First-principles data

| formula | case | functional | remark | energy relative to the bulk rutile (P42/mnm) phase and free HF and H2O at 0 K [meV per cation] |
|---|---|---|---|---|
| a free-standing (100) film of 6 cation layers cut from rutile (P42/mnm) TiO2 | 2×2 cell, with 1 × (O replaced by 2 F) on each face per 54 Å² cell | one-shot HSE06 on r2SCAN+rVV10 orbitals and geometries | not checked against measurements; these methods wrongly put other TiO2 phases below rutile | 98.0 |